With PBE, we obtain for the (001) surface of rutile GeO2 [P42/mnm] (5.8 Å film) an ionization energy of 8.11 eV.
When Na (Im-3m) is measured, the bulk modulus is 6.8 GPa (300 K). With PET-OMat-S (machine-learned potential), we obtain for body-centered cubic Na a bulk modulus of 8 GPa.